Simulation summary

formula; space group; method; remark; formation energy [eV/atom]
Mg2ZrTiIr2Zn2; P-4m2, No. 115; r²SCAN+SOC; -; -0.52
MgZn4S3Se2; Imm2, No. 44; DFT (PBEsol); -; -0.86
Al7PAs6; R3m, No. 160; DFT (PBEsol); -; -0.45
Ti4InSnC2; P-6m2, No. 187; DFT-LDA; doubtful: it includes the strain energy of another functional's geometry; -0.82
Sc3BN4; Imm2, No. 44; RPA@r²SCAN; -; -1.27
AgSc2CSn; P4/mmm, No. 123; LAK; -; -0.28
RbNbS3; Amm2, No. 38; DFT (PBEsol); -; -1.03
SrCaAg4Ge2S8; P222, No. 16; DFT (r2SCAN); -; -0.86
Pb3CdS4; Amm2, No. 38; hybrid DFT (HSE06); doubtful: it includes the strain energy of another functional's geometry; -0.49
Pt2Zr2O; P4/mmm, No. 123; hybrid DFT (HSE06); doubtful: it includes the strain energy of another functional's geometry; -1.27
LaAu2Si2; P4/nmm; PET-OMat-S (machine-learned potential); -; -0.66
As2OS2; P4/nmm, No. 129; rev-vdW-DF2; doubtful: it includes the strain energy of another functional's geometry; -0.43
chalcopyrite AgAlSe2; I-42d; DFT (PBEsol); -; -0.57
Y5SeP4; R-3m, No. 166; PET-MAD-S 1.6 (machine-learned potential); -; -1.96
Sr3ZnSb2O9; P-3m1, No. 164; DFT-LDA; doubtful: it includes the strain energy of another functional's geometry; -2.50
Y4AlS3; I4/mmm, No. 139; WC; doubtful: it includes the strain energy of another functional's geometry; -1.67